TM gives Cd substituting for Cu in La2Cu2O5 (Pbam) (1 in 8) a density of states within about 0.4 eV of the Fermi level of 0.226 states/eV per atom.
r²SCAN predicts that orthorhombic La5IrGa2 (Pbam, no. 55) has a density of states within about 0.4 eV of the Fermi level of 0.983 states/eV per atom.
SOGGA gives orthorhombic Zr4Zn2InGa (Cmmm, no. 65) a density of states within about 0.4 eV of the Fermi level of 0.708 states/eV per atom.
HSE06 gives a cadmium atom occupying a palladium lattice site in B2 PdIn (substitution level 1/16) a density of states within about 0.4 eV of the Fermi level of 0.272 states/eV per atom.
PBEsol gives Pb substituting for Mg in Mg2Au9Ag (P4/mmm) (1 in 4) a density of states within about 0.4 eV of the Fermi level of 0.320 states/eV per atom.
HSE06 gives PtRh3Al4 (Im-3m) a density of states within about 0.4 eV of the Fermi level of 0.334 states/eV per atom.
BLYP predicts that monoclinic Cu4SiGeTe6 (Cm, no. 8) has a density of states within about 0.4 eV of the Fermi level of 0.358 states/eV per atom and an energy of mixing from Cu2GeTe3 and Cu2SiTe3 in the Imm2 structure of -1.430 meV/atom.
r²SCAN predicts that tetragonal Nb6NiCu (I4/mmm, no. 139) has a density of states within about 0.4 eV of the Fermi level of 0.946 states/eV per atom.
PBEsol gives orthorhombic Ti4VAl (Amm2, no. 38) a density of states within about 0.4 eV of the Fermi level of 1.279 states/eV per atom, a shear modulus (Hill average) of 33.72 GPa, a Young's modulus (Hill average) of 92.95 GPa, a highest zone-centre vibration of the computed cell of 344.8 cm⁻¹, a Poisson's ratio (Hill average) of 0.378 and a longitudinal speed of sound in a polycrystal of 6.023 km/s.
HSEsol predicts that a neutral tungsten-on-molybdenum antisite defect (site 4 of 4) in triclinic TaW5Mo3 (P-1, no. 2) (36-atom simulation cell) has a density of states within about 0.4 eV of the Fermi level of 0.338 states/eV per atom.
r²SCAN gives a tin atom occupying an indium lattice site (site 2 of 2) in trigonal La9In3O2 (P-3m1, no. 164) (substitution level 1/6) a density of states within about 0.4 eV of the Fermi level of 0.907 states/eV per atom.
PBEsol gives tetragonal IrPb4 (P4/nbm, no. 125) a density of states within about 0.4 eV of the Fermi level of 0.474 states/eV per atom.
HISS gives an aluminum atom occupying a germanium lattice site (site 1 of 2) in hexagonal Mn3Fe3Ge2 (P-6m2, no. 187) (substitution level 1/6) (remark: doubtful: the cells may be in different spin or electronic states, so their differences needn't come from the stated change) a density of states within about 0.4 eV of the Fermi level of 0.242 states/eV per atom, a spin polarisation near the Fermi level of -1.27 %, a net spin moment of the cell of 59.41 μB and a largest spin moment on one atom of 4.041 μB.
PBEsol gives La5InTe4 (I4/m) a density of states within about 0.4 eV of the Fermi level of 0.558 states/eV per atom.
AM05 predicts that monoclinic FeCoAs4 (P2/m, no. 10) (remark: doubtful: the average over energy may be far from the value at the Fermi level itself, and can even change the other way) has a density of states within about 0.4 eV of the Fermi level of 0.391 states/eV per atom.
LDA predicts that tetragonal Ag20FeCu11 (I4mm, no. 107) has a density of states within about 0.4 eV of the Fermi level of 0.372 states/eV per atom, a spin polarisation near the Fermi level of -24.20 % and a largest spin moment on one atom of 2.880 μB.